Simulation summary

With r2SCAN, we obtain for the Mg-doped (101̄1)[12̄10] symmetric tilt GB in hcp Ru (solute concentration at the boundary of 1 atom/0.66 nm²) (remark: only its sign was checked against measurements) a Rice-Wang strengthening energy per solute atom (positive = strengthening, negative = embrittling), solute in its most stable site on either fracture surface of -1.57 eV and a work of separation with solute minus that without, per area (solute at the most stable site of either fracture surface) of -0.38 J/m2.